DFT results

HSE06 hybrid DFT run on monoclinic Ca2Cu7Al3 (P2/m), neutral V_Ca, 24 atoms/cell finished: D(E) averaged from about 0.4 eV below to about 0.4 eV above E_F = 0.347 states/eV per atom
r2SCAN meta-GGA run on rhombohedral La2PbSnO6 (R3) finished: unit-cell edge length a = 6.023 angstrom, c-axis length = 15.50 angstrom, volumetric mass density = 7.158 g/cc, avg. NN distance r_NN = 2.184 angstrom, average distance from La to its 6 nearest neighbors = 2.465 angstrom
HSE06+D3 run on hexagonal KPb2C2O6F (P6_3/mmc), two-dimensional (2D) nanosheet, 2 layers thick finished: effective mass of electrons = 1.00 m₀
GAM run on rhombohedral W4Ni9(10-11) (R-3m), 11.8 Å thick layer finished: calculated band gap = 0.00 eV
BEEF-vdW run on ScPd7Ge2, (100) slab, slab thickness of about 8 Å, surface indexed in the ordered cell finished: D(E) averaged from about 0.2 eV below to about 0.2 eV above E_F = 0.399 states/eV per atom
DFT (PBEsol) run on CeAgSi2 (Cmcm), (001) surface, 8.3 Å film finished: D(E) averaged from about 0.2 eV below to about 0.2 eV above E_F = 1.941 states/eV per atom, spin polarization ratio near the Fermi energy = 60.32 %, maximum site-projected spin moment = 0.733 μ_B
r2SCAN meta-GGA run on trigonal Ti10Ga6N (P-31m), W_Ti (site 2 of 3), site fraction 1/20 finished: unit-cell edge length a = 7.560 angstrom, c-axis length = 5.237 angstrom, doped-site bond distance d_avg, averaged over the 8 nearest neighbours = 2.623 angstrom, atomic volume change ΔΩ/Ω_0 = -0.494 %
DFT (PBEsol) run on orthorhombic MgIn3Sn2(010) (Cmmm), 7.1 Å thick layer finished: E_surf = 0.44 J/m^2
MS-PBEl run on TaV2 (P63/mmc), neutral Ta vacancy, 36-atom cell finished: D(E) averaged from about 0.4 eV below to about 0.4 eV above E_F = 1.102 states/eV per atom
r²SCAN+D3(BJ)-ATM run on hexagonal CaMg6Zn6(10-11) (P6/mmm), 4.2 Å thick layer finished: D(E) averaged from about 0.2 eV below to about 0.2 eV above E_F = 0.520 states/eV per atom
r²SCAN+rVV10 run on orthorhombic PbSnTe2 (Amm2) finished: unit-cell edge length a = 4.610 angstrom, unit cell dimension b = 4.531 angstrom, c-axis length = 12.56 angstrom
DFT (PBEsol) run on cubic CrNi3Te4 (P-43m), neutral V_Cr, 32 atoms/cell finished: mean outward relaxation of the nearest neighbours around the defect = -0.084 angstrom, displacement d_max of the most displaced host atom = 0.370 angstrom